Simulation summary

| compound | space group | functional | mean atomic volume [Å³ per atom] |
|---|---|---|---|
| Cr<sub>2</sub>TiTe<sub>4</sub> (chromium titanium telluride) | No. 12 | GGA-PBE | 25.0 |